Calculated properties

Q: What does r2SCAN meta-GGA give for a single Cl atom inserted into amorphous W64B20N16 (in one cell, at the highest saddle of the easiest endless path, with nearby atoms W 2.22, W 2.27, W 2.31, W 2.44, N 2.53, N 2.55, W 2.57 Å away) (remark: a learned potential made the glass; no mode is imaginary here, as the unstable one also moves the host)?
A: The vibrational frequency ν_min of Cl (lowest of 3 modes, fixed host) is 240 cm-1, the second-highest of the three vibrational frequencies of Cl in the frozen host is 327 cm-1 and the vibrational frequency ν_max of Cl (highest of 3 modes, fixed host) is 518 cm-1.

Q: What does rev-vdW-DF2 give for the transition state for diffusion of Cl into the Al-terminated γ-TiAl(110) surface (indices of the four-atom cell, 1.5 Cl atoms/nm², between its most stable site on the surface and that up to 2.15 Å deep) (remark: the saddle leads to a state with a displaced host atom)?
A: The lower of the two Cl vibrational frequencies perpendicular to the path (host atoms fixed) is 184 cm-1 and the higher of the two Cl vibrational frequencies perpendicular to the path (host atoms fixed) is 328 cm-1.